DFT results

amorphous In-Ga-Zn oxide (In:Ga:Zn = 2:3:1), Ga atom (bonded to 4 O; 3.30 Å from the defect) at an O vacancy with one H 3.0 Å away (charge -1; as H on metal; the missing O was bonded to 2 Ga and 1 Zn; the metals nearest to the vacant site are Zn at 1.8 Å, In at 2.0 Å, In at 2.5 Å, Ga at 3.3 Å and Ga at 3.5 Å) | LAK on r2SCAN geometries (remark: such values missed their lab check; a learned potential made the glass; metals trap two of the electrons, and in HSE06 such forms are almost never as stable as charge +1; includes a lasting rearrangement of the glass) | quadrupole interaction constant C_Q of the ⁷¹Ga nucleus: 20.2 MHz
amorphous Ga-Zn oxide (Ga:Zn = 2:1), Ga atom (bonded to 5 O at 1.88 to 1.96 Å), defect-free, quenched sample 8 | DFT (r2SCAN) (remark: such values missed their lab check; a learned potential made the glass) | quadrupole interaction constant C_Q of the ⁷¹Ga nucleus: -16.3 MHz | EFG asymmetry parameter η: 0.67
Ga-Zn-O in the amorphous phase (Ga:Zn at. ratio 1:2), Ga atom (bonded to 4 O; 3.80 Å from the defect) (the higher in coupling of 2 such) at an O vacancy with one H 3.9 Å away (charge -1; as H on metal; the missing O was bonded to 4 Zn; the metals nearest to the vacant site are Zn at 1.6 Å, Zn at 1.8 Å, Zn at 1.9 Å, Zn at 2.1 Å and Zn at 2.9 Å) | DFT (r2SCAN) (remark: such values missed their lab check; a learned potential made the glass; it may ionize in a larger cell; metals trap two of the electrons, and in HSE06 such forms are almost never as stable as charge +1) | quadrupole interaction constant C_Q of the ⁷¹Ga nucleus: 13.5 MHz | EFG asymmetry parameter η: 0.23
non-crystalline In–Ga–Zn oxide with [In]:[Ga]:[Zn] = 1:2:1, Ga atom (bonded to 4 O; 3.98 Å from the defect) at interstitial H (charge -1; as H on metal; nearest metals Ga at 1.7 Å, In at 2.1 Å, Zn at 3.5 Å, Ga at 3.6 Å and Ga at 3.8 Å) | LAK on r2SCAN geometries (remark: such values missed their lab check; a learned potential made the glass; usually not the lowest form at this charge; includes a lasting rearrangement of the glass) | quadrupole interaction constant C_Q of the ⁷¹Ga nucleus: -18.0 MHz
In-Ga-O in the amorphous phase (In:Ga at. ratio 1:2), Ga atom (bonded to 5 O; 3.70 Å from the defect) at an O vacancy holding two H (charge +2; as one H on metal and a hydroxyl; the missing O was bonded to 1 In and 2 Ga; nearest metals Ga at 1.9 Å, In at 2.2 Å, Ga at 2.5 Å, Ga at 2.8 Å and Ga at 3.6 Å) | LAK on r2SCAN geometries (remark: such values missed their lab check; a learned potential made the glass) | quadrupole interaction constant C_Q of the ⁷¹Ga nucleus: -25.7 MHz
non-crystalline In–Ga–Zn oxide with [In]:[Ga]:[Zn] = 1:3:6, Ga atom (bonded to 4 O; to 5 O without the defect; 2.38 Å from the defect) at an O vacancy holding one H (charge +1; as H on metal; the missing O was bonded to 1 In, 1 Ga and 2 Zn; nearest metals Zn at 1.9 Å, Zn at 2.0 Å, Ga at 2.4 Å, In at 2.4 Å and Zn at 2.9 Å) | DFT (r2SCAN) (remark: such values missed their lab check; a learned potential made the glass) | quadrupole interaction constant C_Q of the ⁷¹Ga nucleus: 29.6 MHz | EFG asymmetry parameter η: 0.19
In-Ga-O in the amorphous phase (In:Ga at. ratio 1:5), Ga atom (bonded to 4 O; 3.77 Å from the defect) at interstitial H (charge +1; as a hydroxyl; nearest metals Ga at 2.3 Å, Ga at 2.5 Å, In at 2.5 Å, Ga at 2.6 Å and Ga at 3.0 Å) | DFT (r2SCAN) (remark: such values missed their lab check; a learned potential made the glass) | quadrupole interaction constant C_Q of the ⁷¹Ga nucleus: -18.0 MHz | EFG asymmetry parameter η: 0.65
non-crystalline In–Ga–Zn oxide with [In]:[Ga]:[Zn] = 1:4:1, Ga atom (bonded to 5 O; 2.49 Å from the defect) at interstitial H (charge -1; as a hydroxyl; nearest metals Ga at 2.4 Å, Ga at 2.5 Å, Ga at 2.6 Å, Ga at 3.0 Å and In at 3.1 Å) | HSE06 on r2SCAN geometries (remark: such values missed their lab check; a learned potential made the glass; metals trap two of the electrons, and in HSE06 such forms are almost never as stable as charge +1) | quadrupole interaction constant C_Q of the ⁷¹Ga nucleus: 14.8 MHz
amorphous Ga-Zn oxide (Ga:Zn = 5:1), Ga atom (bonded to 4 O at 1.82 to 1.88 Å) (the lower in coupling of 2 such), defect-free, quenched sample 3 | DFT (r2SCAN) (remark: such values missed their lab check; a learned potential made the glass) | quadrupole interaction constant C_Q of the ⁷¹Ga nucleus: -20.5 MHz | EFG asymmetry parameter η: 0.52
amorphous Ga-Zn oxide (Ga:Zn = 1:1), Ga atom (with a share of the trapped electrons; neighbours O at 1.83, 1.91 and 1.97 Å; nearest metal Zn at 2.34 Å; 4.07 Å from the defect) at interstitial H (charge -1; as a hydroxyl; nearest metals Zn at 2.2 Å, Zn at 2.3 Å, Zn at 2.4 Å, Zn at 2.5 Å and Zn at 2.8 Å) | LAK on r2SCAN geometries (remark: such values missed their lab check; a learned potential made the glass; metals trap two of the electrons; includes a lasting rearrangement of the glass; the sign means little, as η is near 1) | quadrupole interaction constant C_Q of the ⁷¹Ga nucleus: -31.0 MHz | EFG asymmetry parameter η: 0.94
In-Ga-O in the amorphous phase (In:Ga at. ratio 1:1), Ga atom (bonded to 5 O; 2.59 Å from the defect) at interstitial H (charge -1; as a hydroxyl; nearest metals Ga at 2.4 Å, Ga at 2.6 Å, Ga at 2.6 Å, In at 2.7 Å and In at 3.4 Å) | LAK on r2SCAN geometries (remark: such values missed their lab check; a learned potential made the glass; metals trap two of the electrons, and in HSE06 such forms are almost never as stable as charge +1) | quadrupole interaction constant C_Q of the ⁷¹Ga nucleus: 14.4 MHz
amorphous form of Ga$_2$O$_3$, Ga atom (bonded to 5 O; to 4 O without the defect; 3.98 Å from the defect) at interstitial H (charge -1; as H on metal; nearest metals Ga at 1.6 Å, Ga at 1.8 Å, Ga at 2.8 Å, Ga at 2.8 Å and Ga at 3.0 Å) | DFT (r2SCAN) (remark: such values missed their lab check; a learned potential made the glass; usually not the lowest form at this charge; includes a lasting rearrangement of the glass) | quadrupole interaction constant C_Q of the ⁷¹Ga nucleus: -15.8 MHz | EFG asymmetry parameter η: 0.42
non-crystalline In–Ga–Zn oxide with [In]:[Ga]:[Zn] = 2:1:3, Ga atom (bonded to 4 O at 1.83 to 1.87 Å) (the higher in coupling of 2 such), defect-free, quenched sample 4 | HSE06 on r2SCAN geometries (remark: such values missed their lab check; a learned potential made the glass) | quadrupole interaction constant C_Q of the ⁷¹Ga nucleus: 15.1 MHz
non-crystalline In–Ga–Zn oxide with [In]:[Ga]:[Zn] = 3:2:1, Ga atom (bonded to 4 O at 1.81 to 1.90 Å), defect-free, quenched sample 3 | HSE06 on r2SCAN geometries (remark: such values missed their lab check; a learned potential made the glass; the sign means little, as η is near 1) | quadrupole interaction constant C_Q of the ⁷¹Ga nucleus: -14.2 MHz
non-crystalline In–Ga–Zn oxide with [In]:[Ga]:[Zn] = 1:1:4, Ga atom (with a share of the trapped electrons; neighbours O at 1.86, 1.88 and 1.96 Å; nearest metal Zn at 2.46 Å; 1.83 Å from the defect) at an O vacancy holding one H (charge -1; as H on metal; the missing O was bonded to 1 Ga and 2 Zn; nearest metals Zn at 1.4 Å, Ga at 1.8 Å, Zn at 2.0 Å, Zn at 3.4 Å and In at 3.6 Å) | DFT (r2SCAN) (remark: such values missed their lab check; a learned potential made the glass; it may ionize in a larger cell; metals trap two of the electrons, and in HSE06 such forms are almost never as stable as charge +1) | quadrupole interaction constant C_Q of the ⁷¹Ga nucleus: -25.1 MHz | EFG asymmetry parameter η: 0.67
non-crystalline In–Ga–Zn oxide with [In]:[Ga]:[Zn] = 1:3:2, Ga atom (bonded to 4 O; 3.67 Å from the defect) at an O vacancy with one H 3.8 Å away (charge -1; as H on metal; the missing O was bonded to 3 Ga; the metals nearest to the vacant site are Ga at 1.4 Å, In at 2.1 Å, Zn at 2.4 Å, Ga at 3.3 Å and Ga at 3.4 Å) | LAK on r2SCAN geometries (remark: such values missed their lab check; a learned potential made the glass; metals trap two of the electrons, and in HSE06 such forms are almost never as stable as charge +1) | quadrupole interaction constant C_Q of the ⁷¹Ga nucleus: -17.3 MHz